Within hybrid DFT (HSE06), the CeB$_2$O$_4$Cl(001) surface (P-1) (Cl-terminated, with Ce beneath, from the bulk band edges) is found to have an ionization potential (IP) of 7.6 eV.